Simulation summary

crystal  space group  theory  density of states at the Fermi level [per eV per atom]
Mg15Ag  #187  r2SCAN  0.35
Pt5Cu  #65  r2SCAN  0.89
Sc2Rh4InGa  P4/mmm  r2SCAN  0.14
Co7NiSi16  #225  r2SCAN  0.31